We ran HSE06 hybrid DFT on Mo on Ta's site in TaI2Cl3 [P-1] and found that its trap level E$_{t}$ − E$_{v}$ (+/0) is 0.26 eV.